With HSE06 ΔSCF on r2SCAN geometries, we obtain for C_{N}-Si_{B} in c-boron nitride (charge 0, atom: B with 1 C at 1.55 Å and 3 N at 1.56 to 1.59 Å, 1.5 Å from the defect) (remark: such values missed their lab check, which had only other elements) a ΔBE(B 1s) vs. defect-free bulk of -1.09 eV.